Relaxed structures from a DFT study of these cases:
- a parallel bilayer of WSi2N4 in AbBcBbA BcCaCcB stacking; under a vertical pressure of 8 GPa, sites lettered from the bottom, anions in capitals
- a parallel bilayer of WSi2N4 midway between AbBcBbA BcCaCcB and AbBcBbA CaAbAaC stacking; under a vertical pressure of 8 GPa, sites lettered from the bottom, anions in capitals
- a parallel bilayer of WSi2N4 in AbBcBbA AbBcBbA stacking; under a vertical pressure of 8 GPa, sites lettered from the bottom, anions in capitals
- a parallel bilayer of WSi2N4 sliding from AbBcBbA BcCaCcB to AbBcBbA CaAbAaC stacking; under a vertical pressure of 8 GPa, sites lettered from the bottom, anions in capitals
- a parallel bilayer of WSi2N4 with its upper layer shifted 1/6 of the cell's long diagonal from AbBcBbA AbBcBbA stacking; under a vertical pressure of 8 GPa, sites lettered from the bottom, anions in capitals
- a parallel bilayer of WSi2N4 with its upper layer shifted 5/12 of the cell's long diagonal from AbBcBbA AbBcBbA stacking; under a vertical pressure of 8 GPa, sites lettered from the bottom, anions in capitals

They can include metastable forms, forms that only their symmetry keeps from distorting, and reference structures, such as a clean host or a free molecule. Many lattices were held, and may come from another functional.

A free-standing sheet (8 N, 4 Si and 2 W atoms), relaxed in r2SCAN+rVV10 under a vertical pressure of 8 GPa:
14
Lattice="2.5073 -1.4476 0 2.5073 1.4476 0 0 0 32" pbc="T T F"
N 0 0 7.613
Si 1.672 0 8.085
N 1.672 0 9.808
W 3.343 0 11.052
N 1.672 0 12.297
Si 1.672 0 14.019
N 0 0 14.498
N 0 0 17.502
Si 1.672 0 17.981
N 1.672 0 19.703
W 3.343 0 20.948
N 1.672 0 22.192
Si 1.672 0 23.915
N 0 0 24.387

A free-standing sheet (8 N, 4 Si and 2 W atoms), relaxed in r2SCAN+rVV10 with the layers' lateral shift held under a vertical pressure of 8 GPa:
14
Lattice="2.5073 -1.4476 0 2.5073 1.4476 0 0 0 32" pbc="T T F"
N 0.031 0 7.721
Si 1.703 0 8.193
N 1.686 0 9.916
W 3.352 0 11.16
N 1.673 0 12.405
Si 1.63 0 14.127
N 4.969 0 14.604
N 0.878 0 17.395
Si 2.545 0 17.873
N 2.507 0 19.595
W 4.172 0 20.84
N 2.495 0 22.084
Si 2.477 0 23.807
N 0.806 0 24.279

A free-standing sheet (8 N, 4 Si and 2 W atoms), relaxed in r2SCAN+rVV10 under a vertical pressure of 8 GPa:
14
Lattice="2.5073 -1.4476 0 2.5073 1.4476 0 0 0 32" pbc="T T F"
N 0 0 7.818
Si 1.672 0 8.29
N 1.672 0 10.013
W 3.343 0 11.257
N 1.672 0 12.502
Si 1.672 0 14.224
N 0 0 14.699
N 1.672 0 17.299
Si 3.343 0 17.777
N 3.343 0 19.499
W 0 0 20.743
N 3.343 0 21.987
Si 3.343 0 23.71
N 1.672 0 24.182

A free-standing sheet (8 N, 4 Si and 2 W atoms), relaxed in r2SCAN+rVV10 with the layers' lateral shift held under a vertical pressure of 8 GPa:
14
Lattice="2.5073 -1.4476 0 2.5073 1.4476 0 0 0 32" pbc="T T F"
N 5.004 0 7.801
Si 1.661 0 8.273
N 1.667 0 9.996
W 3.34 0 11.24
N 1.671 0 12.484
Si 1.686 0 14.207
N 0.016 0 14.682
N 2.076 0 17.316
Si 3.75 0 17.794
N 3.761 0 19.516
W 0.42 0 20.76
N 3.765 0 22.004
Si 3.77 0 23.727
N 2.099 0 24.199

A free-standing sheet (8 N, 4 Si and 2 W atoms), relaxed in r2SCAN+rVV10 with the layers' lateral shift held under a vertical pressure of 8 GPa:
14
Lattice="2.5073 -1.4476 0 2.5073 1.4476 0 0 0 32" pbc="T T F"
N 5.014 0 7.783
Si 1.671 0 8.255
N 1.671 0 9.978
W 3.342 0 11.222
N 1.671 0 12.467
Si 1.674 0 14.189
N 0.002 0 14.666
N 2.509 0 17.334
Si 4.182 0 17.811
N 4.178 0 19.533
W 0.835 0 20.778
N 4.178 0 22.022
Si 4.178 0 23.745
N 2.506 0 24.217

A free-standing sheet (8 N, 4 Si and 2 W atoms), relaxed in rev-vdW-DF2 under a vertical pressure of 8 GPa:
14
Lattice="2.5192 -1.4544 0 2.5192 1.4544 0 0 0 32" pbc="T T F"
N 0 0 7.593
Si 1.679 0 8.069
N 1.679 0 9.801
W 3.359 0 11.045
N 1.679 0 12.289
Si 1.679 0 14.021
N 0 0 14.507
N 0 0 17.493
Si 1.679 0 17.979
N 1.679 0 19.711
W 3.359 0 20.955
N 1.679 0 22.199
Si 1.679 0 23.931
N 0 0 24.407

A free-standing sheet (8 N, 4 Si and 2 W atoms), relaxed in rev-vdW-DF2 with the layers' lateral shift held under a vertical pressure of 8 GPa:
14
Lattice="2.5192 -1.4544 0 2.5192 1.4544 0 0 0 32" pbc="T T F"
N 0.033 0 7.701
Si 1.712 0 8.177
N 1.694 0 9.91
W 3.368 0 11.153
N 1.681 0 12.398
Si 1.635 0 14.13
N 4.99 0 14.613
N 0.884 0 17.386
Si 2.559 0 17.871
N 2.519 0 19.603
W 4.191 0 20.847
N 2.506 0 22.09
Si 2.488 0 23.823
N 0.808 0 24.299

A free-standing sheet (8 N, 4 Si and 2 W atoms), relaxed in rev-vdW-DF2 under a vertical pressure of 8 GPa:
14
Lattice="2.5192 -1.4544 0 2.5192 1.4544 0 0 0 32" pbc="T T F"
N 0 0 7.8
Si 1.679 0 8.276
N 1.679 0 10.009
W 3.359 0 11.253
N 1.679 0 12.497
Si 1.679 0 14.229
N 0 0 14.71
N 1.679 0 17.288
Si 3.359 0 17.772
N 3.359 0 19.504
W 0 0 20.747
N 3.359 0 21.991
Si 3.359 0 23.724
N 1.679 0 24.2

A free-standing sheet (8 N, 4 Si and 2 W atoms), relaxed in rev-vdW-DF2 with the layers' lateral shift held under a vertical pressure of 8 GPa:
14
Lattice="2.5192 -1.4544 0 2.5192 1.4544 0 0 0 32" pbc="T T F"
N 5.027 0 7.783
Si 1.668 0 8.259
N 1.674 0 9.992
W 3.355 0 11.236
N 1.678 0 12.48
Si 1.696 0 14.212
N 0.017 0 14.693
N 2.085 0 17.305
Si 3.767 0 17.789
N 3.778 0 19.521
W 0.422 0 20.765
N 3.783 0 22.009
Si 3.789 0 23.741
N 2.109 0 24.217

A free-standing sheet (8 N, 4 Si and 2 W atoms), relaxed in rev-vdW-DF2 with the layers' lateral shift held under a vertical pressure of 8 GPa:
14
Lattice="2.5192 -1.4544 0 2.5192 1.4544 0 0 0 32" pbc="T T F"
N 5.037 0 7.765
Si 1.678 0 8.241
N 1.678 0 9.974
W 3.358 0 11.217
N 1.678 0 12.461
Si 1.683 0 14.193
N 0.002 0 14.676
N 2.521 0 17.324
Si 4.202 0 17.807
N 4.198 0 19.539
W 0.839 0 20.783
N 4.198 0 22.026
Si 4.198 0 23.759
N 2.518 0 24.235

A free-standing sheet (8 N, 4 Si and 2 W atoms), relaxed in optB86b-vdW under a vertical pressure of 8 GPa:
14
Lattice="2.5187 -1.4542 0 2.5187 1.4542 0 0 0 32" pbc="T T F"
N 0 0 7.588
Si 1.679 0 8.066
N 1.679 0 9.8
W 3.358 0 11.044
N 1.679 0 12.288
Si 1.679 0 14.021
N 0 0 14.508
N 0 0 17.492
Si 1.679 0 17.979
N 1.679 0 19.712
W 3.358 0 20.956
N 1.679 0 22.2
Si 1.679 0 23.934
N 0 0 24.412

A free-standing sheet (8 N, 4 Si and 2 W atoms), relaxed in optB86b-vdW with the layers' lateral shift held under a vertical pressure of 8 GPa:
14
Lattice="2.5187 -1.4542 0 2.5187 1.4542 0 0 0 32" pbc="T T F"
N 0.034 0 7.696
Si 1.713 0 8.175
N 1.694 0 9.908
W 3.368 0 11.152
N 1.681 0 12.397
Si 1.635 0 14.129
N 4.989 0 14.615
N 0.885 0 17.384
Si 2.559 0 17.871
N 2.518 0 19.604
W 4.19 0 20.848
N 2.506 0 22.092
Si 2.487 0 23.825
N 0.807 0 24.304

A free-standing sheet (8 N, 4 Si and 2 W atoms), relaxed in optB86b-vdW under a vertical pressure of 8 GPa:
14
Lattice="2.5187 -1.4542 0 2.5187 1.4542 0 0 0 32" pbc="T T F"
N 0 0 7.796
Si 1.679 0 8.274
N 1.679 0 10.007
W 3.358 0 11.251
N 1.679 0 12.496
Si 1.679 0 14.228
N 0 0 14.711
N 1.679 0 17.286
Si 3.358 0 17.772
N 3.358 0 19.505
W 0 0 20.749
N 3.358 0 21.993
Si 3.358 0 23.727
N 1.679 0 24.205

A free-standing sheet (8 N, 4 Si and 2 W atoms), relaxed in optB86b-vdW with the layers' lateral shift held under a vertical pressure of 8 GPa:
14
Lattice="2.5187 -1.4542 0 2.5187 1.4542 0 0 0 32" pbc="T T F"
N 5.026 0 7.779
Si 1.668 0 8.257
N 1.674 0 9.99
W 3.355 0 11.234
N 1.678 0 12.479
Si 1.696 0 14.211
N 0.017 0 14.695
N 2.085 0 17.303
Si 3.766 0 17.789
N 3.778 0 19.522
W 0.422 0 20.766
N 3.782 0 22.01
Si 3.788 0 23.743
N 2.109 0 24.222

A free-standing sheet (8 N, 4 Si and 2 W atoms), relaxed in optB86b-vdW with the layers' lateral shift held under a vertical pressure of 8 GPa:
14
Lattice="2.5187 -1.4542 0 2.5187 1.4542 0 0 0 32" pbc="T T F"
N 5.036 0 7.76
Si 1.678 0 8.238
N 1.678 0 9.972
W 3.357 0 11.216
N 1.678 0 12.46
Si 1.683 0 14.193
N 0.002 0 14.678
N 2.521 0 17.322
Si 4.201 0 17.807
N 4.197 0 19.54
W 0.838 0 20.784
N 4.197 0 22.028
Si 4.197 0 23.762
N 2.518 0 24.24

A free-standing sheet (8 N, 4 Si and 2 W atoms), relaxed in LDA under a vertical pressure of 8 GPa:
14
Lattice="2.4984 -1.4425 0 2.4984 1.4425 0 0 0 32" pbc="T T F"
N 0 0 7.661
Si 1.666 0 8.131
N 1.666 0 9.852
W 3.331 0 11.082
N 1.666 0 12.313
Si 1.666 0 14.034
N 0 0 14.513
N 0 0 17.487
Si 1.666 0 17.966
N 1.666 0 19.687
W 3.331 0 20.918
N 1.666 0 22.148
Si 1.666 0 23.869
N 0 0 24.339

A free-standing sheet (8 N, 4 Si and 2 W atoms), relaxed in LDA with the layers' lateral shift held under a vertical pressure of 8 GPa:
14
Lattice="2.4984 -1.4425 0 2.4984 1.4425 0 0 0 32" pbc="T T F"
N 0.032 0 7.774
Si 1.698 0 8.245
N 1.68 0 9.966
W 3.34 0 11.196
N 1.668 0 12.427
Si 1.622 0 14.148
N 4.95 0 14.625
N 0.876 0 17.375
Si 2.537 0 17.853
N 2.498 0 19.573
W 4.157 0 20.804
N 2.486 0 22.035
Si 2.468 0 23.756
N 0.802 0 24.226

A free-standing sheet (8 N, 4 Si and 2 W atoms), relaxed in LDA under a vertical pressure of 8 GPa:
14
Lattice="2.4984 -1.4425 0 2.4984 1.4425 0 0 0 32" pbc="T T F"
N 0 0 7.881
Si 1.666 0 8.351
N 1.666 0 10.072
W 3.331 0 11.302
N 1.666 0 12.533
Si 1.666 0 14.254
N 0 0 14.727
N 1.666 0 17.269
Si 3.331 0 17.747
N 3.331 0 19.467
W 0 0 20.698
N 3.331 0 21.929
Si 3.331 0 23.65
N 1.666 0 24.12

A free-standing sheet (8 N, 4 Si and 2 W atoms), relaxed in LDA with the layers' lateral shift held under a vertical pressure of 8 GPa:
14
Lattice="2.4984 -1.4425 0 2.4984 1.4425 0 0 0 32" pbc="T T F"
N 4.985 0 7.862
Si 1.654 0 8.332
N 1.66 0 10.053
W 3.328 0 11.284
N 1.664 0 12.515
Si 1.682 0 14.235
N 0.017 0 14.71
N 2.068 0 17.288
Si 3.736 0 17.765
N 3.747 0 19.486
W 0.418 0 20.717
N 3.751 0 21.947
Si 3.758 0 23.668
N 2.092 0 24.138

A free-standing sheet (8 N, 4 Si and 2 W atoms), relaxed in LDA with the layers' lateral shift held under a vertical pressure of 8 GPa:
14
Lattice="2.4984 -1.4425 0 2.4984 1.4425 0 0 0 32" pbc="T T F"
N 4.996 0 7.843
Si 1.665 0 8.313
N 1.664 0 10.034
W 3.33 0 11.265
N 1.664 0 12.495
Si 1.669 0 14.216
N 0.002 0 14.692
N 2.501 0 17.308
Si 4.168 0 17.784
N 4.163 0 19.505
W 0.832 0 20.735
N 4.163 0 21.966
Si 4.163 0 23.687
N 2.497 0 24.157

A free-standing sheet (8 N, 4 Si and 2 W atoms), relaxed in r2SCAN+rVV10 with the layers' lateral shift held under a vertical pressure of 8 GPa:
14
Lattice="2.5073 -1.4476 0 2.5073 1.4476 0 0 0 32" pbc="T T F"
N 2.506 1.424 7.76
Si 1.671 -0.023 8.232
N 1.671 -0.01 9.955
W 3.342 -0.006 11.199
N 1.67 -0.001 12.443
Si 1.674 0.03 14.165
N 2.509 -1.414 14.642
N 2.509 0.328 17.358
Si 4.182 0.332 17.835
N 4.178 0.363 19.557
W 0.835 0.368 20.801
N 4.178 0.372 22.045
Si 4.178 0.385 23.768
N 2.506 0.386 24.24
